gaseous Te(OSiMe3), name: (trimethylsiloxo)tellurium / ωB97M-V//ωB97X-D3(BJ) (remark: not checked against measurements) / adiabatic IE 7.93 eV
gaseous Zr(NMe2)2, name: bis(dimethylamido)zirconium / PBE0-D3(BJ)//ωB97X-D3(BJ) (remark: not checked against measurements; a ground state's spin is unsure) / adiabatic IE 5.41 eV / vertical EA 0.23 eV / AEA 0.32 eV
gaseous CO, name: carbon monoxide / r2SCAN-D4//ωB97X-D3(BJ) / adiabatic IE 13.83 eV
gaseous IrO(OH), name: hydroxooxoiridium / B2GP-PLYP-D3(BJ)//ωB97X-D3(BJ) (remark: not checked against measurements) / adiabatic IE 9.68 eV / vertical EA 1.13 eV / AEA 1.80 eV / anion VDE 2.59 eV
gaseous MgClI, name: chloroiodomagnesium / PBE0-D3(BJ)//ωB97X-D3(BJ) (remark: not checked against measurements) / adiabatic IE 9.67 eV / vertical EA 0.60 eV / AEA 1.28 eV / anion VDE 1.99 eV
gaseous CH2NC / ωB97M-V//ωB97X-D3(BJ) (remark: not checked against measurements) / adiabatic IE 9.29 eV
gaseous AlCl2(NSi2H6), name: dichloro(disilylamido)aluminium / PBE0-D3(BJ)//ωB97X-D3(BJ) (remark: not checked against measurements) / adiabatic IE 9.28 eV / AEA 1.29 eV / anion VDE 2.58 eV
gaseous Fe(CO)3(NH3), name: amminetricarbonyliron / ωB97M-V//ωB97X-D3(BJ) (remark: not checked against measurements; a ground state's spin is unsure) / adiabatic IE 6.07 eV